{"compound": "the reaction Rh(Me-amd)(CO)2* → Rh(Me-amd)(CO)* + CO* on Rh(111) precovered with 6.4 CH3 per nm²", "system": "1.57 nm² cell, Me-amd: N,N'-dimethylacetamidinate", "method": "rev-vdW-DF2", "remark": "this method missed its lab check on clean surfaces' barriers; the saddle has no imaginary mode on a rigid slab", "activation barrier relative to the adsorbed reactant [eV]": 0.13, "coverage-induced shift of the transition-state energy from its clean-surface value, both relative to the gas phase [eV]": 1.00}
{"compound": "PH2* → PH* + H* step on the (101) face of Al/Cu-terminated θ-CuAl2", "method": "RPBE//rev-vdW-DF2", "activation barrier relative to the adsorbed reactant [eV]": 0.74}
{"compound": "H2O2* dissociation to OOH* and H* on the Mo(110) surface with 2.3 preadsorbed EtCp ligands per nm²", "system": "supercell area of 1.75 nm²", "method": "RPBE//rev-vdW-DF2", "remark": "an adsorbed state may be short-lived; only an estimate, as no saddle converged", "activation barrier relative to the adsorbed reactant [eV]": 0.33}
{"compound": "reaction Ru(acac)2(CO)2* → Ru(acac)2(CO)* + CO* on Ru(10-11)", "system": "acac: acetylacetonate", "method": "optB88-vdW//rev-vdW-DF2", "remark": "the same calculation in rev-vdW-DF2 missed its lab check", "activation barrier relative to the adsorbed reactant [eV]": 0.08, "energy of the activated complex relative to the reactant in the gas phase [eV]": -4.21}
{"compound": "*CH3CH2CHC → *CH3CHCHC + *H over Ir(100)", "method": "rev-vdW-DF2", "remark": "this method missed its lab check", "activation barrier relative to the adsorbed reactant [eV]": 0.58}
{"compound": "WO2F2* → WO2F* + F* on O-precovered, Si-terminated tetragonal WSi2(112) (4.8 O/nm²)", "system": "supercell area of 1.24 nm²", "method": "r²SCAN+rVV10//rev-vdW-DF2", "remark": "the same calculation in rev-vdW-DF2 missed its lab check on clean surfaces' barriers; the surface itself rearranges; the barrier may be too high, as the path starts above the reactants' lowest state; the saddle has no imaginary mode on a rigid slab", "activation barrier relative to the adsorbed reactant [eV]": 0.55, "reverse barrier height, Eb,rev, from products at infinite separation on the surface [eV]": 1.08}
{"compound": "reaction SiH* → H* + Si* on Si-terminated Mo3Si(110) precovered with 5.9 O per nm²", "system": "supercell area of 1.35 nm²", "method": "RPBE//rev-vdW-DF2", "remark": "the layer rearranges into a higher form than its reference, and a lower one may exist", "activation barrier relative to the adsorbed reactant [eV]": 0.59, "reverse barrier height, Eb,rev, from products at infinite separation on the surface [eV]": 0.38, "coverage-induced shift of the transition-state energy from its clean-surface value, both relative to the gas phase [eV]": 0.43}
{"compound": "reaction CO* → C* + O* on Si-terminated HfSi(210) (axes b < c < a)", "method": "r²SCAN+rVV10//rev-vdW-DF2", "remark": "the same calculation in rev-vdW-DF2 missed its lab check; the surface itself rearranges", "activation barrier relative to the adsorbed reactant [eV]": 1.66, "energy of the activated complex relative to the reactant in the gas phase [eV]": 0.15}
{"compound": "reaction Al(dmap)(CH3)* → Al(dmap)* + CH3* on Al-terminated Ni2Al3(10-11)", "system": "dmap: 1-dimethylamino-2-propoxide", "method": "optB88-vdW//rev-vdW-DF2", "remark": "the same calculation in rev-vdW-DF2 missed its lab check", "activation barrier relative to the adsorbed reactant [eV]": 0.80}
{"compound": "decomposition of chemisorbed or physisorbed CHCNH to surface-bound CHCN and H on Co/Si-terminated CoSi2(110)", "method": "r²SCAN+rVV10//rev-vdW-DF2", "remark": "the same calculation in rev-vdW-DF2 missed its lab check", "activation barrier relative to the adsorbed reactant [eV]": 0.93}
{"compound": "the reaction SiBrI2* → SiI2* + Br* on Si-terminated C49-TiSi2(021) (axes a < c < b)", "method": "RPBE//rev-vdW-DF2", "remark": "the surface itself rearranges; an adsorbate has partly split", "activation barrier relative to the adsorbed reactant [eV]": 0.48}
{"compound": "reaction Sc(Me-amd)(Cp)* → Sc(Me-amd)* + (Cp)* on Sc/Si-terminated ScSi(010) (axes c < a < b)", "system": "Me-amd: N,N'-dimethylacetamidinate", "method": "rev-vdW-DF2", "remark": "this method missed its lab check", "activation barrier relative to the adsorbed reactant [eV]": 1.71}
{"compound": "reaction C2H6* → 2 CH3* on Mo/Si-terminated tetragonal MoSi2(110)", "method": "RPBE//rev-vdW-DF2", "remark": "the reactant is unbound in this method, so this means little", "activation barrier relative to the adsorbed reactant [eV]": 2.87}
{"compound": "reaction Ru(tmm)(CO)3* → Ru(CH2C(CH)CH2)(CO)3* + H* on Al-terminated RuAl(100) precovered with 22.3 Ru per nm²", "system": "1.61 nm² cell, tmm: trimethylenemethane", "method": "r²SCAN+rVV10//rev-vdW-DF2", "remark": "the same calculation in rev-vdW-DF2 missed its lab check on clean surfaces' barriers; an adsorbed state may be short-lived; it may split as it lands; the program warned about an electronic state; the search may have missed a lower arrangement of the layer", "activation barrier relative to the adsorbed reactant [eV]": 0.42}